Simulation summary

HSE06 + transition-state theory with r2SCAN prefactors predicts that O vacancy in low-density a-InGaZnO$_4$ (density 5.24 g/cm³) (168-atom supercell, sample 6) (remark: a learned potential made the glass; not checked against measurements; corrected for the glass's own relaxation) has a log10 of the defect's diffusivity in cm²/s (charge +2, at 100 °C) of -25.3 and a log10 of the defect's diffusivity in cm²/s (charge +2, at 200 °C) of -19.8.